Calculated properties

amorphous mixed oxide of indium, gallium and zinc in the atomic proportions 2:2:1, In atom (bonded to 6 O; 2.94 Å from the defect) at interstitial H (charge +1; as a hydroxyl; nearest metals Ga at 2.4 Å, Ga at 2.4 Å, In at 2.9 Å, In at 3.1 Å and Ga at 3.1 Å); r²SCAN (remark: such values missed their lab check, which had only other elements; a learned potential made the glass); quadrupole coupling C_Q of ¹¹⁵In: -141 MHz; field-gradient asymmetry η: 0.76
amorphous mixed oxide of indium, gallium and zinc in the atomic proportions 10:1:1, In atom (bonded to 5 O; to 6 O without the defect; 2.40 Å from the defect) at an O vacancy (charge +2; the missing O was bonded to 3 In; nearest metals In at 2.4 Å, In at 2.6 Å, In at 2.9 Å, In at 2.9 Å and Zn at 3.2 Å); HSE06 on r²SCAN geometries (remark: such values missed their lab check, which had only other elements; a learned potential made the glass); quadrupole coupling C_Q of ¹¹⁵In: -196 MHz
a-InGaZnO4 at a low density of 5.24 g/cm³, In atom (bonded to 6 O; 3.59 Å from the defect) at an O vacancy (charge 0; the missing O was bonded to 2 In and 1 Ga; nearest metals In at 1.7 Å, In at 1.8 Å, Ga at 2.2 Å, Ga at 2.9 Å and In at 3.4 Å); r²SCAN (remark: such values missed their lab check, which had only other elements; a learned potential made the glass; the sign means little, as η is near 1); quadrupole coupling C_Q of ¹¹⁵In: 232 MHz; field-gradient asymmetry η: 0.90
amorphous mixed oxide of indium, gallium and zinc in the atomic proportions 4:2:3, In atom (bonded to 5 O at 2.06 to 2.20 Å), non-defective cell, melt-quench realization 1; HSE06 on r²SCAN geometries (remark: such values missed their lab check, which had only other elements; a learned potential made the glass); quadrupole coupling C_Q of ¹¹⁵In: -218 MHz
amorphous In-Ga-Zn oxide (In:Ga:Zn = 1:3:2), In atom (bonded to 6 O at 2.12 to 2.36 Å), defect-free, quenched sample 2; r²SCAN (remark: such values missed their lab check, which had only other elements; a learned potential made the glass); quadrupole coupling C_Q of ¹¹⁵In: 164 MHz; field-gradient asymmetry η: 0.52
amorphous mixed oxide of indium, gallium and zinc in the atomic proportions 4:1:1, In atom (bonded to 6 O at 2.06 to 2.41 Å), non-defective cell, melt-quench realization 1; LAK on r²SCAN geometries (remark: such values missed their lab check, which had only other elements; a learned potential made the glass); quadrupole coupling C_Q of ¹¹⁵In: 315 MHz
amorphous In-Ga-Zn oxide (In:Ga:Zn = 2:1:1), In atom (bonded to 5 O at 2.08 to 2.18 Å), defect-free, quenched sample 3; r²SCAN (remark: such values missed their lab check, which had only other elements; a learned potential made the glass); quadrupole coupling C_Q of ¹¹⁵In: -146 MHz; field-gradient asymmetry η: 0.36
amorphous mixed oxide of indium, gallium and zinc in the atomic proportions 1:1:2, In atom (bonded to 6 O; 3.78 Å from the defect) at interstitial H (charge +1; as a hydroxyl; nearest metals Zn at 2.3 Å, In at 2.6 Å, In at 2.8 Å, Ga at 2.8 Å and Zn at 3.3 Å); LAK on r²SCAN geometries (remark: such values missed their lab check, which had only other elements; a learned potential made the glass); quadrupole coupling C_Q of ¹¹⁵In: 209 MHz
amorphous In-Ga-Zn oxide (In:Ga:Zn = 5:1:6), In atom (bonded to 5 O; 2.93 Å from the defect) at interstitial H (charge +1; as a hydroxyl; nearest metals Zn at 2.4 Å, Zn at 2.4 Å, In at 2.5 Å, Zn at 2.8 Å and In at 2.9 Å); LAK on r²SCAN geometries (remark: such values missed their lab check, which had only other elements; a learned potential made the glass); quadrupole coupling C_Q of ¹¹⁵In: 229 MHz
amorphous mixed oxide of indium, gallium and zinc in the atomic proportions 3:1:1, In atom (bonded to 7 O; 2.93 Å from the defect) at interstitial H (charge -1; as a hydroxyl; nearest metals In at 2.5 Å, In at 2.6 Å, In at 2.7 Å, Zn at 2.8 Å and In at 2.8 Å); LAK on r²SCAN geometries (remark: such values missed their lab check, which had only other elements; a learned potential made the glass; metals trap two of the electrons, and in HSE06 such forms are almost never as stable as charge +1; includes a lasting rearrangement of the glass); quadrupole coupling C_Q of ¹¹⁵In: 140 MHz
amorphous In2O3, In atom (bonded to 5 O at 2.08 to 2.31 Å), defect-free, quenched sample 3; LAK on r²SCAN geometries (remark: such values missed their lab check, which had only other elements; a learned potential made the glass); quadrupole coupling C_Q of ¹¹⁵In: -225 MHz
amorphous mixed oxide of indium, gallium and zinc in the atomic proportions 5:1:3, In atom (bonded to 4 O; to 5 O without the defect; 1.93 Å from the defect) at an O vacancy (charge 0; the missing O was bonded to 3 In and 1 Zn; nearest metals In at 1.7 Å, In at 1.9 Å, Zn at 2.2 Å, In at 2.7 Å and In at 3.5 Å); LAK on r²SCAN geometries (remark: such values missed their lab check, which had only other elements; a learned potential made the glass); quadrupole coupling C_Q of ¹¹⁵In: 219 MHz
amorphous In-Zn-O with In:Zn = 5:1, In atom (bonded to 5 O at 2.03 to 2.18 Å), non-defective cell, melt-quench realization 1; LAK on r²SCAN geometries (remark: such values missed their lab check, which had only other elements; a learned potential made the glass); quadrupole coupling C_Q of ¹¹⁵In: -232 MHz
amorphous In-Ga-O with In:Ga = 1:1, In atom (bonded to 5 O; to 6 O without the defect; 2.99 Å from the defect) at interstitial H (charge -1; as a hydroxyl; nearest metals Ga at 2.5 Å, In at 2.6 Å, In at 2.8 Å, In at 2.9 Å and In at 3.0 Å); HSE06 on r²SCAN geometries (remark: such values missed their lab check, which had only other elements; a learned potential made the glass; metals trap two of the electrons, and in HSE06 such forms are almost never as stable as charge +1; includes a lasting rearrangement of the glass); quadrupole coupling C_Q of ¹¹⁵In: 304 MHz
amorphous In-Zn-O with In:Zn = 1:3, In atom (bonded to 6 O at 2.12 to 2.26 Å), non-defective cell, melt-quench realization 4; LAK on r²SCAN geometries (remark: such values missed their lab check, which had only other elements; a learned potential made the glass); quadrupole coupling C_Q of ¹¹⁵In: 161 MHz
amorphous In-Ga-O with In:Ga = 1:2, In atom (bonded to 5 O at 2.05 to 2.20 Å), non-defective cell, melt-quench realization 2; HSE06 on r²SCAN geometries (remark: such values missed their lab check, which had only other elements; a learned potential made the glass); quadrupole coupling C_Q of ¹¹⁵In: -264 MHz